Simulation summary

- Ca2CdSnS4 [P4/mmm]: DFT (LDA) calculated energy gap 0.00 eV